When monoclinic Ag2 Ge1 Hg1 S1 Te3 (110) (space group Cm, monoclinic) is calculated with r²SCAN+rVV10, the surface formation energy is 0.4 J/m². We ran r²SCAN on monoclinic Mo5 Nb5 Si6 (31-2) (space group Cm, monoclinic) and found that its surface formation energy is 2.4 J/m².